Calculated properties

Crystal	Symmetry	System	Theory	Remark	Result
Na2CuPS4	I-4, #82	-	DD-RSH-CAM	-	calculated smallest direct gap 4.393 eV
ordered Ga2Te1.5Se1.5	P1, #1	4 GPa	r2SCAN meta-GGA	without LO-TO splitting	highest zone-center phonon frequency 287 cm-1
AgPbF6	P-1, #2	-	TASK	-	density of states within about 0.2 eV of the Fermi level 0.486 states/eV per atom
Zr6CB5	P4/mmm, #123	-	r2SCAN meta-GGA	-	density of states within about 0.4 eV of the Fermi level 0.524 states/eV per atom
MnIrCoGe	F-43m, #216	6 GPa	HSE06 hybrid DFT	-	calculated band gap 0.00 eV
Na2YInO4	P2/m	-	vdW-DF2	-	bulk modulus 82 GPa
Pt5Ge	P-1, #2	-	DFT-LDA	-	density of states within about 0.4 eV of the Fermi level 0.859 states/eV per atom
AgMg3Zn2	Amm2	-	PET-OMat-S (machine-learned potential)	-	volume 18.2 Å³/atom
ordered Ga0.5Al0.5N	P4/mmm, #123	+3% [100] uniaxial strain	GGA-PBEsol	-	volume 9.0 Å³/atom
NbMoW	Imma, #74	-	vdW-DF2	-	density of states within about 0.2 eV of the Fermi level 1.276 states/eV per atom
HfZr5Rh4Cu2	I4mm, #107	+4.5% (110) biaxial strain	HISS	-	density of states within about 0.4 eV of the Fermi level 0.565 states/eV per atom; energy relative to the unstrained cell 20.08 meV/atom; mean in-plane stress, positive in tension 5.534 GPa
Ga2Al3P3Bi2	Imm2	-	r2SCAN meta-GGA	-	lowest optical phonon at the zone centre (negative if imaginary) 43.26 cm⁻¹; mean lattice thermal conductivity at 300 K 14.73 W/(m K); mean lattice thermal conductivity at 300 K with a single isotope of each element 14.80 W/(m K)
Mg2La2Pd	I4/mmm, #139	(001) biaxial strain, ε_∥ = +3%, ε_⊥ = 0	HSEsol	-	lowest optical phonon at the zone centre (negative if imaginary) 45.68 cm⁻¹
Ta2WNbC2	Pm, #6	-	GGA-PBEsol	-	calculated band gap 0.00 eV
BaCa2S3	P-3m1, #164	-	GLLB-SC	-	calculated band gap 4.24 eV
Hf3Al2B4	R32, #155	-0.8% [1-100] uniaxial strain	r²SCAN+SOC	-	density of states within about 0.2 eV of the Fermi level 0.114 states/eV per atom; energy relative to the unstrained cell 0.731 meV/atom; uniaxial stress, positive in tension -2.398 GPa
Na3LiCl2I2	C2, #5	-	r²SCAN+D3(BJ)	doubtful	hole mass (harmonic mean over directions) 5.013 m_e
NbRuBi	F-43m, #216	-	revPBE0	-	calculated band gap 1.72 eV
Al2B3N5	I-4m2	-	AM05	-	mean electronic relative permittivity 4.780; long-wavelength refractive index (mean over directions) 2.186; birefringence (extraordinary less ordinary index) -0.022
LaSc3	Cmmm, #65	-	HSE06 hybrid DFT	-	density of states within about 0.2 eV of the Fermi level 1.339 states/eV per atom
TaWMoP3	R3, #146	-	PET-OMat-S (machine-learned potential)	-	formation energy -0.65 eV/atom
Cu4SiGeTe6	Cm	-	optPBE-vdW	-	volume 27.8 Å³/atom
Cu2ZnSiS2Se2	Fmm2	at 2 GPa	GGA-PBEsol	-	lowest optical phonon at the zone centre (negative if imaginary) 65.85 cm⁻¹
LuInSe2	R3m, #160	(0001) biaxial strain, ε_∥ = +1%, ε_⊥ = 0	HSE06 hybrid DFT	-	mean distance to the nearest neighbour 2.948 Å; shortest distance from In to its first shell of neighbours 3.285 Å; longest distance from In to its first shell of neighbours 3.390 Å